## HfZrN2 (C2/m)
r2SCAN results
formation energy: -1.96 eV per atom

## LaCeIr2Ga6 (Amm2)
rMS-RPBEl results
formation energy: -0.67 eV per atom

## La4Ir8Si3Ge5 (C2)
PET-MAD-S 1.6 (machine-learned potential) results
formation energy: -0.97 eV per atom

## L12 Ag3In
BEEF-vdW results
formation energy: -0.01 eV per atom

## Cs2UI5Br (I4mm)
HSE06 results
remark: doubtful: it includes the strain energy of another functional's geometry
formation energy: -1.65 eV per atom

## Nb4CrN5 (I4/m)
HSE06 results
remark: doubtful: it includes the strain energy of another functional's geometry
formation energy: -1.00 eV per atom

## Ga2Al2PSbAs2 (Pm)
GAM results
formation energy: -0.01 eV per atom

## NaAg2Tl3S6 (C2/m)
r2SCAN-L results
formation energy: -0.36 eV per atom